Simulation summary

* m-hafnia, Ta_{Hf}–C_{O} center, charge -1, on the O site with 4 Hf at 2.14 to 2.25 Å, atom: Ta with 1 C at 1.96 Å and 6 O at 2.02 to 2.28 Å, part of the defect: r²SCAN ground-state q_Bader(Ta) 2.65 e
* substitutional Zr at the Ti site 3.8 Å below the Si/Ti-terminated Ti5Si3(0001) surface: rev-vdW-DF2 Δz of Zr from the topmost clean-surface atoms (positive outward) -3.80 Å, shift of Zr from its lattice site 0.05 Å, distance between Zr and the closest Ti atom 2.63 Å, distance between Zr and the closest Si atom 2.68 Å, AIM atomic charge q_Zr 0.95 e, largest shift in a host atom's position 0.12 Å
* In-Ga-O in the amorphous phase (In:Ga at. ratio 1:1), O atom (bonded to 2 In and 2 Ga; 3.83 Å from the defect) at an O vacancy (charge 0; the missing O was bonded to 2 In and 2 Ga; nearest metals In at 2.0 Å, Ga at 2.0 Å, Ga at 2.4 Å, In at 2.9 Å and In at 3.4 Å): r²SCAN (remark: not checked against measurements; a learned potential made the glass; with the core hole its sign may differ) initial-state O 1s binding energy relative to the average for oxygen in the defect-free film 0.51 eV, initial-state O 1s core-level shift (CLS) from the same atom's binding energy in the pristine structure 0.06 eV
* c-indium(III) oxide, F_{i}–Hf_{In} center, most stable geometry for each charge state: r²SCAN (remark: not checked against measurements) algebraically smallest eigenvalue of P_ij, the elastic dipole tensor, in the 0 charge state (positive if the crystal expands) 1.6 eV, middle principal value of the elastic dipole tensor P_ij at q = 0 (positive = expands the crystal) 5.6 eV, highest principal component of the elastic dipole tensor, P_max (charge state 0, positive for expansion of the host) 6.4 eV
* TiSi2 (titanium disilicide) (Fddd), random substitution of titanium by platinum, 11.9 defects per 100 lattice sites, i.e. 36% of the Ti sublattice, static lattice, directionally averaged: LDA + Kubo-Greenwood on PBEsol geometries (remark: many defects may have changed form on relaxing; a cell changed shape, which a film might not allow) residual electrical resistivity 218 μΩ·cm, residual resistivity per unit defect concentration 18 μΩ cm per % of sites
* hydroxyl-covered hexagonal La2O3(0001) bearing 10.0 OH groups per square nanometer, surface O atom (bonded to 3 La, and to Al of the adsorbate; 0.3 Å below the adsorbate-free surface's top heavy atom) beside the adsorbed product of the step O-AlCl2* + H2O → O-AlCl(OH)* + HCl (earlier: AlCl3 monomer binds at O-H and loses Cl as HCl), surface concentration Γ = 0.83 nm⁻²: HSE06 ΔSCF on r2SCAN+rVV10 geometries (remark: its lab check passed, but had no case like this; one of several forms of this termination; the surface is metastable, as it has a lower form; the product may have lower forms; a little less sure, as it converged slowly) BE(O 1s) relative to E_vac of the surface prior to adsorption (single-line experimental calibration) 532.77 eV
* HfN (hafnium mononitride) (Fm-3m), titanium on a hafnium site at a coherent twin boundary on (111) passing through the cation plane: r²SCAN (remark: not checked against measurements; the reference site may not be converged) segregation energy at the site closest to the fault plane (negative = bound) 0.330 eV, segregation energy at the lowest-energy site near the fault (negative = bound) 0.110 eV, change in fault energy per 1% of sites, estimated for a dilute random solid solution 7.1 mJ/m²
* surface reaction CH2OH* → HCHO* + H* over η2-CuAl(001) (Al/Cu termination, b < c < a setting): rev-vdW-DF2 stretched O-H bond length in the TS geometry (bond breaking) 1.45 Å, TS imaginary mode frequency with a frozen slab (absolute value) 1147 1/cm, net Bader charge of the adsorbate at the transition state -1.56 e, ΔZPE‡ (forward) -0.21 eV
* fluorinated α-Al2O3(0001), with 15.3 F per nm², reaction Al(CF3COO)3* → Al vacancy + Al(CF3COO)3(g) at a top Al atom (originally bonded to 3 O and 3 F), 1.37 nm² cell: ωB97M-V//r2SCAN+rVV10 (remark: not checked against measurements) energy cost of releasing the etch product from the surface into the gas phase 3.53 eV
* α-AlF3(01-12) at its sixfold-coordinated site, top Al atom (originally bonded to 6 F) carrying 2 C2H5 (the surface has 2 F fewer), surface unit cell of 1.92 nm²: r2SCAN+rVV10 (remark: a state may be metastable) atomic charge of Al from Bader analysis 2.50 e, overall QTAIM (Bader) charge of the ligands -1.46 e, outward displacement of the Al atom 0.95 Å, shortest Al–surface bond length 1.79 Å, residual coordination number of the Al atom to the surface 3
* (101) surface of α-cristobalite SiO2 bearing 2.4 trimethylsiloxy and 2.4 OH groups per square nanometer, N atom (in a molecule with no bond to the surface; bonded to 2 H and C; accepting an H bond from O) of intact adsorbed BuNH2, surface concentration Γ = 0.61 nm⁻²: r2SCAN+rVV10 (remark: one of several forms of this termination) d_N-H 1.02 Å, d_N-C 1.47 Å, length of the hydrogen bond accepted from oxygen, measured between H and the acceptor 1.56 Å, height along the surface normal, measured from the adsorbate-free slab's topmost heavy atom -2.0 Å
* zircon (ZrSiO4), H_{i}–F_{O} center, charge +1, spin 1/2, about C1 symmetry, nucleus: O with 1 Si at 1.61 Å and 2 Zr at 2.20 to 2.23 Å, 2.2 Å from the atom with the most spin: r2SCAN on HSE06 geometries (remark: this charge is never the stable one; the sign means little, as η is near 1) C_Q(¹⁷O) 2.52 MHz
* orthorhombic Hf0.5Zr0.5O2(100) slab supported on non-crystalline Al2O3, Zr atom (bonded to 6 O at 2.06 to 2.22 Å; 2.2 Å from the defect's centre; 1.4 Å into the orthorhombic Hf0.5Zr0.5O2 from the interface) at an O vacancy (charge 0; at the interface) in a stack: PBEsol ΔSCF on HSE06 geometries (remark: atoms' shifts narrowly missed their lab check; one small model of the interface; the alloy is an ordered stand-in) Zr 3d BE shift vs. the same atom without the defect -0.92 eV, initial-state component of the Zr 3d CLS vs. the same atom in the defect-free cell -0.34 eV, final-state contribution to the Zr 3d core-level shift relative to the same atom without the defect -0.58 eV
* rutile titania (P42/mnm), Rh_{Ti} defect, overall spin moment 3 μB when the defect charge is +2, 2 μB when it is +1: HISS (remark: depends on the cell's size) mass-weighted lattice relaxation ΔQ between the +2 and +1 charge states 4.18 amu^½ Å, peak atomic displacement for the +2/+1 charge-state pair 0.20 Å
* AlN (aluminum nitride), N_{i}–Si_{Al} center, charge -1, spin 1/2, about C1 symmetry, nucleus: N with 3 Al at 1.84 to 1.95 Å and 1 Si at 1.85 Å, 1.85 Å from the atom with the most spin: PBEsol on HSE06 geometries (remark: this charge is never the stable one) ¹⁴N isotropic hyperfine coupling constant 32.5 MHz, nitrogen-14 anisotropic hyperfine parameter (A∥ − a)/2 2.48 MHz, Voronoi spin population of the atom 0.065 electrons
* monoclinic zirconium dioxide, Tc_{Zr} defect, overall spin moment 0 μB when the defect charge is +3, 1 μB when it is +2: r²SCAN (remark: the host also self-traps holes; such barriers missed their lab check, and real ones can be far lower) classical hole capture barrier at charge +2 from the configuration coordinate diagram 0.07 eV, Marcus barrier for hole capture in charge state +2 0.08 eV